Simulation summary

clean (110) surface of tungsten, bis(acetylacetonato)dioxomolybdenum adsorbed on a full inhibitor layer of butanethiol (bound by BuSH → C4H9S* + ½ H2; 6.1 per nm²), 1.48 nm² supercell, gas pressure 10 Pa by transition-state theory on r2SCAN+rVV10 (remark: not checked against measurements; with estimated vibrations) -> base-10 logarithm of the equilibrium fractional coverage of the intact adsorbate at 250 °C, without reactions -8.8
adsorbate-free amorphous HfO₂, Mo(CO)6 adsorbed, 1.19 nm² supercell, gas pressure 10 Pa by transition-state theory on optB88-vdW//r2SCAN+rVV10 (remark: not checked against measurements; one patch of a glass that a learned potential made) -> base-10 logarithm of the equilibrium fractional coverage of the intact adsorbate at 250 °C, without reactions -4.1
clean (0001) surface of cobalt, Co(CO)3(NO) adsorbed, 0.84 nm² supercell, gas pressure 10 Pa by transition-state theory on optB88-vdW//r2SCAN+rVV10 (remark: not checked against measurements) -> base-10 logarithm of the equilibrium fractional coverage of the intact adsorbate at 250 °C, without reactions 0.0
bare TiN(100), Co(CO)3(NO) adsorbed on a full inhibitor layer of aniline (bound by aniline → C6H6N* + ½ H2; 4.5 per nm²), less one molecule per cell,, 1.78 nm² cell, gas at 10 Pa by transition-state theory on rev-vdW-DF2//r2SCAN+rVV10 (remark: not checked against measurements; it binds more strongly between the inhibitors; rates may be too high at low temperature; with estimated vibrations) -> base-10 logarithm of the equilibrium fractional coverage of the intact adsorbate at 250 °C, without reactions -10.2
a-SiO₂ with a surface OH coverage of 4.1 per nm², bis(ethylcyclopentadienyl)ruthenium adsorbed on a full inhibitor layer of (tert-butyl)(dimethylamino)dimethylsilane (bound by SiMe2(tBu)(NMe2) + H* → SiC6H15* + C2H7N; 2.1 per nm²), 1.45 nm² supercell, gas pressure 10 Pa by transition-state theory on ωB97M-V//r2SCAN+rVV10 (remark: not checked against measurements; one patch of a glass that a learned potential made; the slab has a lower form; with estimated vibrations) -> base-10 logarithm of the equilibrium fractional coverage of the intact adsorbate at 250 °C, without reactions -6.1
clean (111) surface of copper, tricarbonyl(1,3-cyclohexadiene)ruthenium adsorbed on a full inhibitor layer of acetic acid (bound by AcOH → C2H3O2* + ½ H2; 6.7 per nm²), less one molecule per cell,, 1.48 nm² supercell, gas pressure 10 Pa by transition-state theory on optB88-vdW//r2SCAN+rVV10 (remark: not checked against measurements; with estimated vibrations) -> base-10 logarithm of the equilibrium fractional coverage of the intact adsorbate at 250 °C, without reactions -7.3
AlN(0001), with NH2 on three in four of the top Al atoms and NH3 on the rest, carrying the product of N-H* + Ru(dmpd)2 → N-Ru(dmpd)* + Hdmpd, H2 adsorbed, 1.00 nm² cell, gas at 10 Pa by transition-state theory on optB88-vdW//r2SCAN+rVV10 (remark: not checked against measurements; the polar slab has an unscreened field; the precursor's own reaction is doubtful; the reference surface relaxed to a lower form) -> base-10 logarithm of the equilibrium fractional coverage of the intact adsorbate at 250 °C, without reactions -6.4
a-Al₂O₃ with a surface OH coverage of 7.2 per nm², Mo(CO)6 adsorbed on a full inhibitor layer of octylphosphonic acid (bound by OctPO3H2 → OctPO3H2*; 4.5 per nm²), less one molecule per cell,, 1.11 nm² supercell, gas pressure 10 Pa by transition-state theory on ωB97M-V//r2SCAN+rVV10 (remark: not checked against measurements; one patch of a glass that a learned potential made; the reference layer relaxed to a lower form; the slab has a lower form; with estimated vibrations) -> base-10 logarithm of the equilibrium fractional coverage of the intact adsorbate at 250 °C, without reactions -6.7
clean (0001) surface of ruthenium, bis(1-dimethylamino-2-propoxo)copper adsorbed, 1.57 nm² supercell, gas pressure 10 Pa by transition-state theory on rev-vdW-DF2//r2SCAN+rVV10 (remark: this method missed its lab check on desorption; the adsorbed molecule has a nearly broken bond) -> base-10 logarithm of the equilibrium fractional coverage of the intact adsorbate at 250 °C, without reactions 0.0
Si(100)-(2×1) with two Cl per dimer, one on each dimer atom, bis(ethylbenzene)molybdenum adsorbed, 1.18 nm² supercell, gas pressure 10 Pa by transition-state theory on r2SCAN+rVV10 (remark: not checked against measurements; a structure isn't fully relaxed; an electron probably moves on adsorption) -> base-10 logarithm of the equilibrium fractional coverage of the intact adsorbate at 250 °C, without reactions -4.3
model native oxide of Mo: a-MoO₃, 4.1 OH nm⁻², MoO2Cl2 adsorbed on a full inhibitor layer of bis(dimethylamino)dimethylsilane (bound by SiMe2(NMe2)2 + H* → SiC4H12N* + C2H7N; 2.0 per nm²), less one molecule per cell,, 1.46 nm² supercell, gas pressure 10 Pa by transition-state theory on r2SCAN+rVV10 (remark: not checked against measurements; one patch of a glass that a learned potential made; with estimated vibrations) -> base-10 logarithm of the equilibrium fractional coverage of the intact adsorbate at 400 °C, without reactions -7.7